{"formula": "SrCu5Ge2", "sg": "Immm", "xc": "r²SCAN", "absorption cross section per unit volume of a small sphere in water from 400 to 700 nm [μm²/μm³]": 29, "absorption cross section per unit volume of a small sphere in water from 700 to 1350 nm [μm²/μm³]": 4.8}
{"formula": "SnGaRu2", "sg": "Fm-3m", "xc": "r²SCAN", "Sn 5s electron count per atom (filled states)": 1.1, "mean energy of the filled tin 5s states measured from the Fermi level [eV]": -8.64, "Sn 5p electron count per atom (filled states)": 2.4, "mean energy of the filled tin 5p states measured from the Fermi level [eV]": -4.32}
{"formula": "Cr4Gd4O11", "sg": "P1", "xc": "r²SCAN+U", "me* [m0]": 1.60}
{"formula": "MoSc3C3", "sg": "Cmcm", "xc": "r²SCAN", "Sc 3d contribution to N(EF) in states per eV per Sc atom": 0.67, "Mo 4d contribution to N(EF) in states per eV per Mo atom": 0.75, "C 2p contribution to N(EF) in states per eV per C atom": 0.16}
{"formula": "Au5Sr2Si3", "sg": "Ibam", "xc": "r²SCAN", "absorptive part of the interband relative permittivity at 3 eV": 6.9, "absorptive part of the interband relative permittivity at 5 eV": 5.7}
{"formula": "ZnTmRbTe3", "sg": "Cmcm", "xc": "r²SCAN+rVV10", "remark": "4f levels left out", "energy above the convex hull [meV per atom]": 0.0, "crystal density [g cm⁻³]": 5.87, "E_form (SOC) [eV/atom]": -1.253}
{"formula": "Co4B2S6O25", "sg": "P-1", "xc": "HSE", "calculated direct band gap [eV]": 4.92}
{"formula": "LaMgCo2Ge2", "sg": "P4mm", "xc": "r²SCAN", "absorptive part of the interband relative permittivity at 3 eV": 13, "absorptive part of the interband relative permittivity at 5 eV": 8.8}
{"formula": "ordered NbVGe0.5Si0.5", "sg": "P4mm", "xc": "r²SCAN", "Nb 4d contribution to N(EF) in states per eV per Nb atom": 0.64, "V 3d contribution to N(EF) in states per eV per V atom": 0.49, "Ge 4s contribution to N(EF) in states per eV per Ge atom": 0.003, "Ge 4p contribution to N(EF) in states per eV per Ge atom": 0.053, "Si 3p contribution to N(EF) in states per eV per Si atom": 0.058}
{"formula": "Ca2LaSn", "sg": "P4/mmm", "xc": "r²SCAN", "interstitial electron count per f.u.": 0.29}
{"formula": "CsKPaBr6", "sg": "P-31c", "xc": "r²SCAN+rVV10", "Pa-site μ_spin magnitude (incl. SOC) [μB]": 0.90, "total spin magnetic moment with spin-orbit coupling [μB per formula unit]": 0.94}
{"formula": "Pt5Pd2La5", "sg": "C2/m", "xc": "r²SCAN", "La 5d electron count per atom (filled states)": 2.0, "mean energy of the filled lanthanum 5d states measured from the Fermi level [eV]": -2.86, "La 4f electron count per atom (filled states)": 0.2, "mean energy of the filled lanthanum 4f states measured from the Fermi level [eV]": -2.53, "Pd 4d electron count per atom (filled states)": 9.3, "mean energy of the filled palladium 4d states measured from the Fermi level [eV]": -3.18}
{"formula": "Y2BaSe4", "sg": "Pnma", "xc": "r²SCAN+rVV10", "average atomic basin volume of barium from Bader analysis [Å^3]": 26.7, "average atomic basin volume of yttrium from Bader analysis [Å^3]": 15.3, "average atomic basin volume of selenium from Bader analysis [Å^3]": 35.9}
{"formula": "Pt3LaGe", "sg": "I4mm", "xc": "r²SCAN", "absorption cross section per unit volume of a small sphere in water from 400 to 700 nm [μm²/μm³]": 15, "absorption cross section per unit volume of a small sphere in water from 700 to 1350 nm [μm²/μm³]": 5.4}
{"formula": "Al4Pd3Ru", "sg": "P4/mmm", "xc": "r²SCAN", "nearest-neighbour Ru–Al distance [Å]": 2.55, "nearest-neighbour Pd–Al distance [Å]": 2.64}
{"formula": "Co2Ni2Pt5", "sg": "C2/m", "xc": "r²SCAN", "Co 3d contribution to N(EF) in states per eV per Co atom": 1.02, "Ni 3d contribution to N(EF) in states per eV per Ni atom": 1.08, "Pt 5d contribution to N(EF) in states per eV per Pt atom": 0.46}